DFT results

* GaIn5N6 (Cm): optB88-vdW formation enthalpy -0.23 eV/atom
* ZnNiPdSr (R3m): MACE-MPA-0 (machine-learned potential) formation enthalpy -0.39 eV/atom
* BaPb2Nb2O8 (R3m): LDA (remark: doubtful: it includes the strain energy of another functional's geometry) formation enthalpy -2.49 eV/atom
* Zr3Hf2N5 (I4/mmm): HSE06 (remark: doubtful: it includes the strain energy of another functional's geometry) formation enthalpy -1.82 eV/atom